DFT results

Formula	Space group	Method	Volume [Å³ per atom]
P4N6O	Pnnm	DFT-PBEsol	13
Y2RhGa3	P63/mmc	DFT-r2SCAN	19
CdPb4Te2Se3	Cm	DFT-PBEsol	29
WPt6Ni	P4/mmm	EAM (force field)	15
ZrCo5NiSi6	Cmm2	MACE-MPA-0 (machine-learned potential)	12
Sn3Pd3Cu5	Cm	DFT-PBEsol	15
La3CBi	Pm-3m	DFT-PBEsol	27
Al12CuCo	Cmmm	EAM (force field)	16
monoclinic ZrLi2O3	-	rigid-ion Morse (force field)	10
AlCo2Sc	Pm-3m	DFT-HSE06	13
Hf4Se7S	Pm	r2SCAN+D3(BJ)	25
AlZn2Ba	R3m	DFT-r2SCAN	25